{"compound": "MgBeO2", "space_group": "Cmc2_1", "method": "HSE06", "formation energy [eV/atom]": -2.71}
{"compound": "Ti8O11", "space_group": "Cm", "method": "r2SCAN+U", "formation energy [eV/atom]": -2.98}
{"compound": "RbMnVO4", "space_group": "P6_3", "method": "r2SCAN+U", "formation energy [eV/atom]": -2.34}
{"compound": "Li4Fe3MoO8", "space_group": "C222", "method": "r2SCAN+U", "formation energy [eV/atom]": -1.96}
{"compound": "BaYb3O4", "space_group": "I4/mmm", "method": "r2SCAN", "formation energy [eV/atom]": -2.92}
{"compound": "Ga2(PO4)F3", "space_group": "R3", "method": "r2SCAN", "formation energy [eV/atom]": -2.46}
{"compound": "SrAlBO4", "space_group": "Cc", "method": "HSE06", "formation energy [eV/atom]": -2.96}
{"compound": "Sc2Zr7In", "space_group": "P2_1/m", "method": "r2SCAN", "formation energy [eV/atom]": -0.12}
{"compound": "DyScS3", "space_group": "R32", "method": "r2SCAN", "formation energy [eV/atom]": -2.26}
{"compound": "MnPdAu", "space_group": "I4mm", "method": "r2SCAN", "formation energy [eV/atom]": -0.38}
{"compound": "LiAsF6·H2O", "space_group": "Imma", "method": "r2SCAN+rVV10", "formation energy [eV/atom]": -2.21}
{"compound": "Ba2ZnS3", "space_group": "Cmcm", "method": "HSEsol", "formation energy [eV/atom]": -1.84}
{"compound": "CdMnCl4", "space_group": "Fdd2", "method": "r2SCAN+U", "formation energy [eV/atom]": -1.48}
{"compound": "Sr2SiP4", "space_group": "I-42d", "method": "PBEsol", "formation energy [eV/atom]": -0.78}
{"compound": "YPaPt2", "space_group": "Amm2", "method": "r2SCAN", "formation energy [eV/atom]": -1.21}
{"compound": "GaAl2P3", "space_group": "P-4m2", "method": "r2SCANh", "formation energy [eV/atom]": -0.69}
{"compound": "LiMo3Te3", "space_group": "P6_3/m", "method": "r2SCAN", "formation energy [eV/atom]": -0.43}
{"compound": "PdS2O7", "space_group": "P2_1/c", "method": "r2SCAN", "formation energy [eV/atom]": -1.10}
{"compound": "NiCoO2", "space_group": "P4/mmm", "method": "r2SCAN+U+rVV10", "formation energy [eV/atom]": -1.22}
{"compound": "SrFe2OS2", "space_group": "Pmmn", "method": "r2SCAN", "formation energy [eV/atom]": -1.49}
{"compound": "LaSI", "space_group": "P63mc", "method": "r2SCAN+D4", "formation energy [eV/atom]": -2.11}
{"compound": "NiV(OH)6", "space_group": "P1", "method": "r2SCAN+U+rVV10", "formation energy [eV/atom]": -1.38}
{"compound": "double perovskite Ca2MnReO6", "space_group": "P2_1/c", "method": "PBE", "formation energy [eV/atom]": -2.21}
{"compound": "Rb2AgIrBr6", "space_group": "Fm-3m", "method": "r2SCAN", "formation energy [eV/atom]": -1.04}
{"compound": "CdIn2Te2Se2", "space_group": "C2", "method": "r2SCAN", "formation energy [eV/atom]": -0.61}
{"compound": "NbMnSb", "space_group": "F-43m", "method": "PBE", "formation energy [eV/atom]": -0.11}
{"compound": "AcIr2Ge2", "space_group": "I4/mmm", "method": "r2SCAN", "formation energy [eV/atom]": -0.79}
{"compound": "CdGeN2", "space_group": "I-42d", "method": "r2SCAN+rVV10", "formation energy [eV/atom]": -0.16}
{"compound": "Cd2AuScTe4", "space_group": "P-3m1", "method": "r2SCAN", "formation energy [eV/atom]": -0.68}
{"compound": "CoMnFeTaO6", "space_group": "R3", "method": "r2SCAN", "formation energy [eV/atom]": -2.11}
{"compound": "Tl2PtBr4", "space_group": "P4/mmm", "method": "r2SCAN+rVV10", "formation energy [eV/atom]": -0.67}
{"compound": "CaNi4B", "space_group": "P6/mmm", "method": "PBE", "formation energy [eV/atom]": -0.31}